Simulation summary

hexagonal Zr₂VIr₃ (space group P6₃/mmc) / DFT (r2SCAN) / reflectivity at 450 nm 59 % / reflectivity at 550 nm 60 % / reflectivity at 633 nm 61 % / reflectivity at 650 nm 61 %